DFT results

Task: estimate the MACE-MPA-0 (machine-learned potential) result for orthorhombic CdSiPBi in I2_12_12_1 (remark: doubtful: it relaxed to a cell whose proportions differ from the given one's by over 8%).
Answer: K0 47 GPa